| Compound | Symmetry | Theory | Magnetic moment per atom [μB/atom] |
|---|---|---|---|
| LiS·H$_2$O | #12 | r²SCAN | 0.00 |
| Li$_2$Te$_2$O$_5$ | #15 | r2SCAN+rVV10 | 0.00 |
| cubic perovskite NaZnF$_3$ | - | PBE | 0.00 |
| NaLi2AlH6 | C2/c | r²SCAN | 0.00 |